{"formula": "ordered Ta₂.₅Nb₀.₅C₂", "sg": "C2/m", "case": "(001) facet", "xc": "r2SCAN", "surface energy [J/m²]": 3.1}
{"formula": "lead yttrium telluride (PbY₂Te₄)", "sg": "P2/m", "case": "(111) facet", "xc": "r2SCAN+rVV10", "surface energy [J/m²]": 0.4}